Calculations on an adlayer of OH on Co/Si-terminated CoSi2(110) (1.21 nm² cell) with RPBE//rev-vdW-DF2 (remark: not checked against measurements; the surface itself rearranges; may be far too high, as forms that rebuild the surface were set aside) yield an average formation energy per adsorbate at a coverage of 14.0 nm⁻², relative to gas-phase H2O and H2 of -0.31 eV.
With PBEsol (partly with r²SCAN force constants) + T-matrix and Boltzmann transport, we obtain for a niobium-for-hafnium substitution in baddeleyite-type hafnium dioxide (direction-averaged, q = +1, n_def = 1e20 cm⁻³, carrier-phonon scattering not included) (remark: the same calculation in r2SCAN missed its lab check on dopants that give free carriers; the defect's scattering is probably a little low; the host's anharmonic force constants fit less well than usual) a κL (300 K, boundary MFP 20 nm) of 5.13 W/m-K, a κL (300 K, boundary MFP 100 nm) of 8.05 W/m-K and a κL (300 K, boundary MFP 1000 nm) of 11.2 W/m-K.
Calculations on an antimony-for-aluminum substitution in monoclinic Al7GaN8 (space group Cm) (ordered-alloy cell, site 4b, N coordination number 4, mean interatomic distance to these N atoms 1.89 Å) with hybrid DFT (HSE06) (remark: the host's gap may be too narrow) yield a (2-/0) charge transition level above the VBM of 4.73 eV and a (2-/0) charge transition level below the CBM of 0.50 eV.
Calculations on gaseous InMe(NH2)2⁺ (doublet, cation of: diamido(methyl)indium) with ωB97X-D3(BJ) (remark: a structure keeps a stray imaginary mode) yield an In–C interatomic distance of 2.085 angstrom, a length of the shortest bond between central In and ligand N of 1.949 angstrom, a longest In–N distance from the central atom to a ligand of 2.334 angstrom, a min ∠C-In-N of 106 degrees, a widest C–In–N angle of 159 degrees and a bond angle ∠(N–In–N) of 95 degrees.
With HISS, we obtain for a Si dangling bond (backed by two Ge and one Si) with N in place of the Si near the interface of HfO2/SiO2 on Si0.75Ge0.25(001) strained to Si (0.6 Å deep in Si0.75Ge0.25 from interface 4, the bottom (001) face of Si0.75Ge0.25 in contact with SiO2) (remark: one site in one model; shallow levels aren't counted) a lowest-energy charge state over the entire Si0.75Ge0.25 bandgap of 0.00 e.
Calculations on an O atom (bonded to 1 In and 2 Ga; 3.96 Å from the defect) at interstitial H (charge -1; as H on metal; nearest metals Zn at 1.6 Å, In at 2.1 Å, Zn at 2.8 Å, In at 3.0 Å and Ga at 3.3 Å) in am-InGaZnO4 with HSE06 on r²SCAN geometries (remark: such values missed their lab check; a learned potential made the glass; usually not the lowest form at this charge) yield a nuclear quadrupole coupling constant C_Q of ¹⁷O of -3.87 MHz.
Calculations on oxygen vacancy (V_O) in amorphous gallium zinc oxide with Ga:Zn = 1:1 (simulation cell of 162 atoms, sample ID 2) with DD-PBE0 + transition-state theory with r²SCAN prefactors (remark: a learned potential made the glass; not checked against measurements; corrected for the glass's own relaxation) yield an activation energy Ea for diffusion of the defect with charge +2 between 100 and 400 °C of 1.84 eV and a log10 of the diffusion prefactor in cm²/s (charge +2, 100 to 400 °C) of -2.0.
With rev-vdW-DF2, we obtain for Ti(NH)Cl* dissociation into TiCl* and NH* on the N/Ti-terminated TiN(100) surface (remark: the saddle has no imaginary mode on a rigid slab) a length of the breaking Ti-N bond in the transition state of 4.25 angstrom, a net Bader charge on the adsorbate in the activated complex of -0.56 e and a ZPVE correction to the forward barrier height of -0.02 eV.